According to optB88-vdW//r²SCAN+rVV10, (cyclopentadienyl)indium adsorbed on amorphous Al2O3 with 7.2 OH per nm² (1.11 nm² cell) (remark: not checked against measurements; one patch of a glass that a learned potential made; the adsorbed molecule has a nearly broken bond; the slab has a lower form) has a molecular ΔE_ads (negative for binding) of -1.10 eV.
At the optB88-vdW//r²SCAN+rVV10 level, MoO2Cl2 adsorbed on a full inhibitor layer of trimethoxy(propyl)silane (bound by Si(nPr)(OMe)3 → SiC6H15O3* + ½ H2; 1.8 per nm²), less one molecule per cell, on bare (111) face of platinum (1.67 nm² cell) (remark: not checked against measurements) shows a molecular ΔE_ads (negative for binding) of -1.56 eV.
According to HSE06-D3(BJ)//r²SCAN+rVV10, HfCl4 adsorbed on a full inhibitor layer of 2,2,6,6-tetramethyl-3,5-heptanedione (enol) (bound by Hthd + OH* → C11H19O2* + H2O; 1.4 per nm²) on amorphous SiO2 surface bearing 4.1 OH groups per nm² (1.45 nm² cell) (remark: not checked against measurements; one patch of a glass that a learned potential made; the reference layer relaxed to a lower form; the slab has a lower form) has a molecular ΔE_ads (negative for binding) of -1.08 eV.
According to rev-vdW-DF2//r²SCAN+rVV10, SiH3(NSi2H6) adsorbed on a-Si3N4 surface bearing 4.3 NH2 groups and 4.3 NH groups per nm² (1.16 nm² cell) (remark: not checked against measurements; one patch of a glass that a learned potential made; the slab has a lower form) has a molecular ΔE_ads (negative for binding) of -0.64 eV.
At the optB88-vdW//r²SCAN+rVV10 level, dichlorobis(cyclopentadienyl)hafnium adsorbed on a full inhibitor layer of acetic acid (bound by AcOH → C2H3O2* + ½ H2; 7.6 per nm²), less one molecule per cell, on bare (0001) face of ruthenium (1.57 nm² cell) (remark: not checked against measurements) shows a molecular ΔE_ads (negative for binding) of -0.64 eV.
At the r²SCAN+rVV10 level, (2,4-dimethylpentadienyl)(ethylcyclopentadienyl)ruthenium adsorbed on a full inhibitor layer of butanal (bound by butanal → C4H7O* + ½ H2; 5.6 per nm²), less one molecule per cell, on bare TiN(100) surface (1.78 nm² cell) (remark: not checked against measurements) shows a molecular ΔE_ads (negative for binding) of -0.80 eV.
According to rev-vdW-DF2//r²SCAN+rVV10, tricarbonyl(trimethylenemethane)ruthenium adsorbed on a full inhibitor layer of butylphosphonic acid (bound by BuPO3H2 → PC4H10O3* + ½ H2; 5.9 per nm²) on bare (110) face of molybdenum (1.54 nm² cell) (remark: not checked against measurements) has a molecular ΔE_ads (negative for binding) of -0.27 eV.
At the rev-vdW-DF2//r²SCAN+rVV10 level, HfCl4 adsorbed on a full inhibitor layer of (dimethylamino)dimethyl(octyl)silane (bound by SiMe2(nOct)(NMe2) → SiC11H26N* + CH3*; 1.3 per nm²), less one molecule per cell, on bare (110) face of tungsten (1.48 nm² cell) (remark: not checked against measurements) shows a molecular ΔE_ads (negative for binding) of -2.23 eV.
According to rev-vdW-DF2//r²SCAN+rVV10, tetrakis(dimethylamido)zirconium adsorbed on a full inhibitor layer of acetylacetone (enol) (bound by Hacac → C5H7O2* + ½ H2; 2.7 per nm²) on bare (111) face of copper (1.48 nm² cell) (remark: not checked against measurements) has a molecular ΔE_ads (negative for binding) of -0.61 eV.
At the rev-vdW-DF2//r²SCAN+rVV10 level, MoCl5 adsorbed on a full inhibitor layer of acetylacetone (enol) (bound by Hacac + OH* → C5H7O2* + H2O; 3.3 per nm²), less one molecule per cell, on amorphous HfO2 with 6.7 OH per nm² (1.19 nm² cell) (remark: not checked against measurements; one patch of a glass that a learned potential made) shows a molecular ΔE_ads (negative for binding) of -0.71 eV.